Simulation summary

compound; space group; system; theory; result
KLaS2; No. 166; (0001) in-plane biaxial strain of +4.5%; PBEsol+D3(BJ); "energy relative to the unstrained cell 28.78 meV/atom; mean in-plane stress, positive in tension 3.786 GPa"
rock-salt LaSb; No. 225; (001) in-plane biaxial strain of -3%; PET-OMat-S (machine-learned potential); "energy relative to the unstrained cell 29.16 meV/atom; mean in-plane stress, positive in tension -4.830 GPa"
alpha-Li2O; -; (001) in-plane biaxial strain of -1%; rigid-ion Morse (force field); "energy relative to the unstrained cell 0.885 meV/atom; mean in-plane stress, positive in tension -1.731 GPa"
CaF2-type NiSi2; -; applied [001]–[110] shear of +1.5%; PET-OMAD-S (machine-learned potential); "energy relative to the unstrained cell 0.443 meV/atom; shear stress 0.756 GPa"
ordered Ga0.5Al0.5N; No. 156; (0001) in-plane biaxial strain of +1%; PET-OMAD-S (machine-learned potential); "energy relative to the unstrained cell 2.905 meV/atom; mean in-plane stress, positive in tension 4.213 GPa"
bcc Mo; -; applied [110]–[001] shear of +1.5%; SevenNet-l3i5 (machine-learned potential); "energy relative to the unstrained cell 0.180 meV/atom; shear stress 0.246 GPa"
NaCl-type SrSe; -; -3.6% biaxial strain parallel to (001), zero out-of-plane strain; PET-OMat-S (machine-learned potential); "energy relative to the unstrained cell 30.67 meV/atom; mean in-plane stress, positive in tension -4.906 GPa"
tetragonal BaO2; -; (001) in-plane biaxial strain of -1.2%; vdW-DF2; "energy relative to the unstrained cell 2.809 meV/atom; mean in-plane stress, positive in tension -2.123 GPa"
T2-MgAl2C2; -; uniaxial strain ∥ [11-20]: -1%; PET-OMat-S (machine-learned potential); "energy relative to the unstrained cell 0.753 meV/atom; uniaxial stress, positive in tension -2.232 GPa"
fluorite-type CoSi2; Fm-3m; +1.5% uniaxial strain along [001]; PET-MAD-S 1.6 (machine-learned potential); "energy relative to the unstrained cell 0.733 meV/atom; uniaxial stress, positive in tension 1.399 GPa"
GaBPSb; No. 156; uniaxial strain ∥ [0001]: -3%; MACE-MPA-0 (machine-learned potential); "energy relative to the unstrained cell 7.837 meV/atom; uniaxial stress, positive in tension -4.174 GPa"
fluorite-type SrCl2; -; (110) in-plane biaxial strain of -0.5%; GGA-PBEsol; "energy relative to the unstrained cell 0.322 meV/atom; mean in-plane stress, positive in tension -0.290 GPa"
LiBaF3; Pm-3m; +3% uniaxial strain along [001]; WC; "energy relative to the unstrained cell 3.569 meV/atom; uniaxial stress, positive in tension 3.320 GPa"
sphalerite ZnSe; -; (111) in-plane biaxial strain of -2%; Stillinger-Weber (force field); "energy relative to the unstrained cell 6.346 meV/atom; mean in-plane stress, positive in tension -2.326 GPa"
wurtzite AlN; No. 186; +1% biaxial strain parallel to (0001), zero out-of-plane strain; PET-MAD-S 1.6 (machine-learned potential); "energy relative to the unstrained cell 3.139 meV/atom; mean in-plane stress, positive in tension 4.725 GPa"
ringwoodite (Mg2SiO4); -; (001) in-plane biaxial strain of -1.6%; PET-MAD-S 1.6 (machine-learned potential); "energy relative to the unstrained cell 5.809 meV/atom; mean in-plane stress, positive in tension -6.461 GPa"